DFT results

LAK on r²SCAN geometries gives an O atom (bonded to 4 In at 2.14 to 2.34 Å) in In2O3 in the amorphous phase (non-defective cell, melt-quench realization 4) (remark: such values missed their lab check; a learned potential made the glass) a quadrupole coupling C_Q of ¹⁷O of 2.11 MHz.
scalar-relativistic MP2 predicts that the S–Ni pair (neutral atoms, isolated) (unrestricted formalism, lowest electronic state obtained) (remark: unlike r2SCAN's) has a net number of unpaired spins (1.4 Å apart) of 0.00, a net number of unpaired spins (1.5 Å apart) of 0.00 and a net number of unpaired spins (1.6 Å apart) of 0.00.
r²SCAN predicts that an O atom (bonded to 1 In, 1 Ga and 1 Zn; 3.02 Å from the defect) at an O vacancy (charge +2; the missing O was bonded to 2 In and 1 Ga; nearest metals In at 2.4 Å, Ga at 2.5 Å, In at 2.6 Å, Ga at 3.2 Å and In at 3.4 Å) in low-density non-crystalline InGaZnO4 (mass density 5.24 g/cm³) (remark: not checked against measurements; a learned potential made the glass; without the cell's charged background, about 0.2 eV higher per unit of positive charge; with the core hole its sign may differ) has an initial-state O 1s binding-energy shift (relative to its element's mean in the defect-free film) of 0.68 eV and an initial-state O 1s binding-energy shift (relative to the same atom without the defect) of 0.81 eV.
r²SCAN gives an arsenic atom occupying a magnesium lattice site in periclase (magnesia) a Bader charge of the As atom (defect charge +3) of 2.83 e, a Bader charge of the As atom (defect charge +1) of 1.61 e, a Bader charge of the As atom (defect charge 0) of 1.00 e, a Bader charge of the As atom (defect charge -1) of 0.34 e, a Bader charge of the As atom (defect charge -2) of -0.27 e and a Bader charge of the As atom (defect charge -3) of -0.91 e.
LC-ωPBE-D3(BJ)/SMD//B3LYP-D4 gives the aqueous cleavage of the Ga-As bond of Ga(OH)2(H2O)-AsH2 (a cluster model of GaAs) by H3PO4 (6 further explicit waters, etchant at 1 mol/L, a path on which the metal first binds the new group) (remark: this method missed its lab check; the metal has fewer neighbors than in many solids, so may react far more easily than its film; the metal may hold too few waters; ωB97M-V's barriers on metals are below measured ones) a Gibbs energy barrier at 25 °C (largest rise from the reactants or any minimum reached first) of 68.2 kJ/mol and a log10 of the Eyring rate per bond in s⁻¹ (25 °C, 1 mol/L of etchant) of 0.8.
r²SCAN predicts that La on Ca's site in CaF2 in Fm-3m (charge +1, atom: Ca with 8 F at 2.31 to 2.40 Å, 3.9 Å from the defect) has a Bader charge of Ca (ground state) of 1.69 e and a change in the Bader charge of Ca (from the perfect crystal) of 0.00 e.
HSE06 (partly with r²SCAN force constants) + T-matrix and Boltzmann transport predicts that an antimony atom occupying an aluminum lattice site in sapphire (aluminum oxide) (neutral defect, directionally averaged) (remark: the same calculation in r2SCAN missed its lab check; may not be converged in the phonon mesh) has a lattice thermal conductivity at 300 K (1e17 defects/cm³) of 37.3 W/(m K), a lattice thermal conductivity at 300 K (1e18 defects/cm³) of 37.0 W/(m K), a lattice thermal conductivity at 300 K (1e19 defects/cm³) of 34.7 W/(m K), a lattice thermal conductivity at 300 K (1e20 defects/cm³) of 25.5 W/(m K) and a lattice thermal conductivity at 300 K (1e21 defects/cm³) of 11.5 W/(m K).
r²SCAN gives copper interstitial in amorphous HfAl2O5 (charge state +1, averaged over the lowest-energy site in each cell) (remark: a learned potential made the glass) a Bader charge of Cu of 0.68 e and a net spin moment of 0 μB.